First-principles data

An O atom (neighbours Ga at 1.85 Å (which has 3 O), Ga at 1.88 Å (4 O), In at 2.16 Å (5 O); 3.07 Å from the defect) at an O vacancy (charge +1; the missing O was bonded to 1 In and 2 Ga; nearest metals Ga at 1.9 Å, In at 2.2 Å, Ga at 2.6 Å, Zn at 3.2 Å and Zn at 3.3 Å) in amorphous InGaZnO4 of low density (4.75 g/cm³) was studied in DFT-r2SCAN (remark: a learned potential made the glass; this form is never the stable one in HSE06), where its s-orbital spin population in the atom's PAW sphere equals 0.007 electrons and its p-electron spin moment of the atom within its PAW sphere equals 0.041 electrons.